First-principles data

Compound; Space group; Case; Method; Remark; Result
BaAuAgGe2; I-4m2; -; DFT (PBEsol); -; resistivity at 300 K 19 μΩ cm
tetragonal tricopper silicide (Cu3Si); P4/mmm; -; HSE06 hybrid DFT; -; "density of states within about 0.2 eV of the Fermi level 0.226 states/eV per atom; mean Fermi velocity 9.239 10⁵ m/s"
trigonal PbAg2S2; P-3m1; -; WC; doubtful: the gap is so narrow that the bands may be inverted; hole mass (harmonic mean over directions) 0.842 m_e
orthorhombic La2AlSi2; Immm; -; MS0; -; calculated band gap 0.0 eV
triclinic In2AlGaB2N6; P1; -; r2SCAN meta-GGA; -; mean electron mass 0.35 electron masses
orthorhombic Zr3HfTi2Ge2Si; Amm2; -; rMS-RPBEl; -; "density of states within about 0.4 eV of the Fermi level 0.676 states/eV per atom; energy of mixing from Zr3Ti3Ge2Si and Zr3Hf3Ge2Si in the P-62m structure 6.248 meV/atom"
cubic Tl2SiCl6; Fm-3m; -; PET-OMat-S (machine-learned potential); -; energy of formation -1.3 eV per atom
monoclinic Cu2Al2SeS3; C2; [010] axis strained uniaxially by +1%; HSE06 hybrid DFT; -; lowest optical phonon at the zone centre (negative if imaginary) 73.46 cm⁻¹
trigonal Ge5SnS5Te; P3m1; biaxial ε∥ = -1.2%, (0001) plane; DFT-LDA; -; "energy relative to the unstrained cell 1.408 meV/atom; mean in-plane stress, positive in tension -0.284 GPa"
orthorhombic ordered In0.8Ga0.2N; Imm2; -; PET-OMat-S (machine-learned potential); -; energy of formation 0.0 eV per atom
La2MgO2; I4/mmm; -; DFT (PBEsol); -; energy of formation -2.3 eV per atom
tetragonal Sc2NiAl; P4/mmm; in the Sc2NiIn lattice; DFT (PBEsol); -; lowest optical phonon at the zone centre (negative if imaginary) 123.8 cm⁻¹